OH-terminated α-cristobalite SiO₂(101) with 4.9 OH nm⁻² as single silanols, reaction Ga-O-H* + InMe3 → Ga-O-InMe2* + CH4 (next cycle's ligand exchange; following O-H* + GaMe3 → O-GaMe2* + CH4 and then O-GaMe2* + H2O → O-GaMe(OH)* + CH4 and then O-GaMe(OH)* + H2O → O-Ga(OH)2* + CH4; the grafted Ga is bonded to one O and one OH of the surface), periodic cell with a 1.63 nm² cross section
functional: RPBE//r²SCAN+rVV10
remark: r2SCAN+rVV10 missed its lab check on barriers; the reference surface relaxed to a lower form; the starting fragment isn't quite the equation's
activation barrier (from the adsorbed state): 0.49 eV
transition-state energy (relative to the separated reactants): 0.32 eV
reverse barrier (from the adsorbed products): 1.04 eV